| Compound | Space group | Method | Remark | ΔE_mix vs. Imm2 In₄S₂SeTe₃ and Imm2 Bi₄S₂SeTe₃ [meV per atom] |
|---|---|---|---|---|
| InBi₃S₂SeTe₃ | Imm2, No. 44 | DFT (r2SCAN) | doubtful: the cell and its end members may not have kept one structure | 4.789 |